First-principles data

unpassivated, adsorbate-free Si(001) surface, 2×1, reaction SiH2I2(g) → SiH2I* + I* (dissociative adsorption; the two halves go to neighbouring atoms of two dimers in one row) at whichever two nearby dimer atoms give the lowest path (bare Si and bare Si), 2.36 nm² surface cell by HSE06-D3(BJ)//r2SCAN+rVV10 (remark: not checked against measurements) => energy of adsorption before reaction, with negative values for bound states -1.08 eV, reaction energy ΔE, separated reactants → product, at the most favorable site found -3.30 eV
geminal-silanol-terminated α-quartz SiO2(0001) (9.7 OH nm⁻²), etch step (*O)2Si(OH)2 + H3PO4(g) → (*O)Si(OH)2(OPO(OH)2) + *OH (H3PO4 breaking the Si-O back bond), 1.44 nm² surface cell by HSE06-D3(BJ)//r2SCAN+rVV10 with a CCSD(T) cluster correction (remark: not checked against measurements) => energy change on adsorption of the intact reactant (negative if bound) -1.00 eV, ΔE (separated reactants → product) 0.11 eV
amorphous Ta2O5 with 4.7 OH per nm², reaction O-H* + Ta(NMe2)5 → O-Ta(NMe2)4* + HNMe2 (first ligand exchange), 1.27 nm² cell by r2SCAN+rVV10 (remark: not checked against measurements; one patch of a glass that a learned potential made) => energy of adsorption before reaction, with negative values for bound states -1.31 eV, E_rxn (separated products vs. separated reactants) -1.75 eV, energy change from the separated reactants to the separated products, at the energetically preferred site found -1.96 eV, energy of the adsorbed products relative to the separated reactants, before desorption -2.76 eV, E_des of the gaseous product 1.02 eV
stepped 4H-SiC(0001) surface with bilayer steps, H-terminated except at the reaction site, reaction C2H4(g) → C2H4* (addition to dangling bonds; one C atom bonds to each site) at an atom of a step's edge and the lower terrace's nearest (bare C and bare Si), 2.62 nm² surface cell by RPBE//r2SCAN+rVV10 (remark: not checked against measurements) => energy of adsorption before reaction, with negative values for bound states 0.09 eV, reaction energy ΔE, separated reactants → product -2.84 eV
clean surface of amorphous HfO2, etch step PF3(g) → F (on 1 Hf) + PF2 (on 1 O) (PF3 breaking its P-F bond), 1.19 nm² surface cell by ωB97M-V//r2SCAN+rVV10 (remark: not checked against measurements; one patch of a glass that a learned potential made) => energy of adsorption before the reaction step (negative if bound) -0.87 eV, ΔE_rxn (separated reactants → product) -2.18 eV
a-Al2O3, surface OH number density = 7.2 per nm², etch step *Al + *OH + HCl(g) → *Al-Cl + H2O(g) (HCl turning OH into H2O), 1.11 nm² surface cell by r2SCAN+rVV10 (remark: not checked against measurements; one patch of a glass that a learned potential made; other bonds change too; the surface is metastable, as it has a lower form) => energy of adsorption before the reaction step (negative if bound) -0.54 eV
β-Si3N4(0001) with 6.0 NH2 and 6.0 NH per nm², reaction N-W(NtBu)2(NMe2)* + NH3 → N-W(NtBu)2(NH2)* + HNMe2 (co-reactant's ligand exchange; following N-H* + W(NtBu)2(NMe2)2 → N-W(NtBu)2(NMe2)* + HNMe2; the grafted W is bonded to one NH of the surface), 1.50 nm² cell by r2SCAN+rVV10 (remark: not checked against measurements) => energy of adsorption before reaction, with negative values for bound states -0.36 eV, E_rxn (separated products vs. separated reactants) 0.33 eV, energy change from the separated reactants to the separated products, at the energetically preferred site found 0.25 eV, energy of the adsorbed products relative to the separated reactants, before desorption -0.14 eV, E_des of the gaseous product 0.47 eV
Si0.5Ge0.5(100)-(2×1) with one Cl per dimer atom, etch step (*Ge)(*GeCl)(*Si)SiCl + Cl2(g) → (*GeCl)(*Si)SiCl2 + *GeCl (Cl2 breaking the Si-Ge back bond), 1.22 nm² surface cell by rev-vdW-DF2//r2SCAN+rVV10 (remark: not checked against measurements; one random arrangement of the alloy) => energy of adsorption before the reaction step (negative if bound) -0.19 eV, ΔE_rxn (separated reactants → product) -1.40 eV
β-ZrF4(100), ligand transfer F* + AlCl(CH3)2 → CH3* + AlFCl(CH3), which hands CH3 to a top Zr atom (originally bonded to 6 F), 1.54 nm² cell by r2SCAN+rVV10 (remark: not checked against measurements) => energy of adsorption before the reaction step (negative if bound) -1.81 eV, reaction energy at infinite separation of both reactants and products 0.40 eV, ΔE from separated reactants to adsorbed products, prior to desorption -1.54 eV, desorption energy (E_des) of the gas-phase product 1.94 eV
bare NiSi(010), in the setting Pnma, whose b is the shortest axis, etch step SF6(g) → 2 F (each on 1 Si) + SF4 (on 1 Ni), where the SF4 is held only through its F, with no bond from its S to the surface (SF6 breaking its S-F bond), 1.13 nm² cell by rev-vdW-DF2//r2SCAN+rVV10 (remark: not checked against measurements; the surface is metastable, as it has a lower form) => energy of adsorption before the reaction step (negative if bound) -0.19 eV, ΔE_rxn (separated reactants → product) -5.04 eV
AlN(0001) surface with spectator H adatoms away from the reaction site, reaction Mg(C5H5)2(g) + NH2* → NH(MgC5H5)* + C5H6(g) (exchange with a surface group; the two bonds swap partners) at a surface Al atom, H coverage of 3/4 monolayer, adjacent Al-H group, surface supercell of 1.00 nm² by RPBE//r2SCAN+rVV10 (remark: not checked against measurements; the surface rearranged as it relaxed) => energy of adsorption before reaction, with negative values for bound states 0.04 eV, E_rxn (separated products vs. separated reactants) 0.12 eV, energy of the adsorbed products relative to the separated reactants, before desorption 0.41 eV, E_des of the gaseous product -0.29 eV
Ge(110) surface covered with adsorbed hydrogen, reaction Si3H8(g) + H* → SiH3* + Si2H6(g) (exchange with a surface group; the two bonds swap partners) at a surface Ge atom, 1.36 nm² surface cell by HSE06-D3(BJ)//r2SCAN+rVV10 (remark: not checked against measurements) => energy of adsorption before reaction, with negative values for bound states -0.51 eV, E_rxn (separated products vs. separated reactants) -0.37 eV, energy of the adsorbed products relative to the separated reactants, before desorption -0.76 eV, E_des of the gaseous product 0.39 eV
hydroxylated β-Ga2O3(010) with 5.8 terminal and 5.8 bridging OH/nm², reaction O-H* + SnBr4 → O-SnBr3* + HBr (first ligand exchange), 1.37 nm² surface cell by rev-vdW-DF2//r2SCAN+rVV10 (remark: not checked against measurements) => energy of adsorption before reaction, with negative values for bound states -1.29 eV, E_rxn (separated products vs. separated reactants) 0.16 eV, energy change from the separated reactants to the separated products, at the energetically preferred site found -0.53 eV, energy of the adsorbed products relative to the separated reactants, before desorption -0.22 eV, E_des of the gaseous product 0.38 eV
amorphous AlF3, ligand transfer F* + Al(CH3)3 → CH3* + AlF(CH3)2, which hands CH3 to a top Al atom (originally bonded to 5 F), 1.39 nm² cell by r2SCAN+rVV10 (remark: not checked against measurements; one site of one small amorphous model) => energy of adsorption before the reaction step (negative if bound) -1.15 eV, reaction energy at infinite separation of both reactants and products -0.22 eV, ΔE from separated reactants to adsorbed products, prior to desorption -1.52 eV, desorption energy (E_des) of the gas-phase product 1.30 eV
clean InP(110), etch step HBr(g) → Br (on 1 In) + H (on 1 P) (HBr splitting its H-Br bond, starting over In and P), 1.47 nm² surface cell by ωB97M-V//r2SCAN+rVV10 (remark: not checked against measurements) => energy of adsorption before the reaction step (negative if bound) -0.44 eV, ΔE_rxn (separated reactants → product) -1.60 eV, E(lowest product found) − E(separated reactants) for the same dissociation (product bonding may differ from the equation) -1.78 eV